{"compound": "CsInNbCl6", "space_group": "C2/c, #15", "method": "r2SCAN+rVV10", "minimum niobium–chlorine bond distance d_min [Å]": 2.39, "minimum indium–chlorine bond distance d_min [Å]": 2.85, "minimum cesium–chlorine bond distance d_min [Å]": 3.35}